First-principles data

## Sb2O2(SO3) (Aem2)
r2SCAN+rVV10 results
net magnetization: 0.00 μ_B/atom

## ordered Hf0.5Ti0.5N (R-3m), interstitial Co
r2SCAN results
binding energy for single-Co insertion: -5.10 eV
V(host + one Co atom) − V(host): 16.2 Å³
net cell magnetic moment change ΔM for one added Co atom: 0.00 μB

## Zr7GeV16O56 (R-3)
PBE0 results
mean atomic volume: 17.1 Å³/atom

## (100)-oriented Sr3InO surface (Pm-3m)
r2SCAN results
surface formation energy: 0.63 J m-2

## Cu2HgSnTe3Se (Cm)
r2SCAN+rVV10 results
heat of formation: -0.20 eV per atom

## MgZn2-type ZrOs2
r2SCAN results
heat of formation: -0.43 eV per atom

## (111)-oriented SrY15Au16 surface (Fm-3m)
r2SCAN results
surface formation energy: 1.05 J m-2

## Cd2ZnTe2Se (Imm2)
r2SCAN results
mean atomic volume: 30.6 Å³/atom

## pyrochlore Y2Ti2O7 (Fd-3m)
G0W0 with spin-orbit coupling results
computed energy band gap: 4.81 eV

## V3MoRu2 (P-3m1)
r2SCAN results
computed energy band gap: 0.00 eV

## Pd6SnSbTe (I4mm)
r2SCAN results
bulk modulus K: 113 GPa

## Sc3SiSe2 (C2/c)
r2SCAN results
heat of formation: -1.54 eV per atom

## TmBiPo3 (R3m)
HSE06 results
remark: 4f levels left out
computed minimum direct band gap: 0.70 eV

## TiFeCoAl (F-43m), (331) surface, no spin
r2SCAN results
remark: may be polar
surface formation energy: 3.27 J m-2

## (331)-oriented ZrAu2Cd surface (Fm-3m)
r2SCAN results
E_vac − E_F: 4.37 eV

## Sr3PtP4 (Immm)
PBEsol results
bulk modulus K: 65 GPa

## Zr4MoZn3 (Im-3m)
r2SCAN results
shear modulus: 44 GPa
modulus of elasticity in tension: 118 GPa

## (011)-oriented Ca3Ni2Al9 surface (Immm), NM calculation
r2SCAN+rVV10 results
surface formation energy: 1.29 J m-2

## Fe7Co24Ge (Pm-3m)
r2SCAN results
computed energy band gap: 0.00 eV

## (111)-oriented PrIn2Sn surface (P4/mmm)
r2SCAN results
E_vac − E_F: 3.86 eV

## RbScO2 (P63/mmc), neutral O vacancy
r2SCAN results
change in net spin moment caused by a single vacancy: 0.00 μB

## BiSc3Te2 (Immm), neutral Te vacancy, Te-rich conditions
r2SCAN+rVV10 results
formation enthalpy: 3.36 eV

## Li6Ba2Mg (C2/m), (310) surface
r2SCAN+rVV10 results
E_vac − E_F: 2.79 eV

## BaV2N4 (P-31m)
HSE06 results
computed minimum direct band gap: 2.33 eV

## Th2Cu2In (Cmmm)
PBEsol results
shear modulus: 30 GPa
modulus of elasticity in tension: 80 GPa

## ZnIn2SnO6 (R3)
HSE06 results
electron complexity factor (HSE06): 1
m_e* (HSE06, lightest direction): 0.23 m_e
largest principal electron effective mass (HSE06): 0.23 m_e
assured electron complexity factor (HSE06): 1
assured electron density-of-states effective mass (HSE06): 0.22 m_e
HSE06 minimum same-k energy spacing from the lowest conduction band to the next near the conduction band minimum (up to 5 eV): 4.26 eV

## SiSe (Pnma)
HSE06 results
computed minimum direct band gap: 0.85 eV

## K2NiP2 (Cmcm)
r2SCAN results
net magnetization: 0.00 μ_B/atom

## cubic BAs (F-43m)
r2SCAN results
hydrogenic donor binding energy: 50.9 meV
orbit radius of a donor electron in the hydrogenic model: 14.8 Å
static relative permittivity ε_r screening a point charge: 9.4

## RuTe2 (Pa-3)
HSE06 results
computed minimum direct band gap: 0.99 eV

## Mn15SnO4F24 (Cm)
r2SCAN+U results
bulk modulus K: 103 GPa

## ScMg2Ni (I4/mmm)
r2SCAN results
mean atomic volume: 18.8 Å³/atom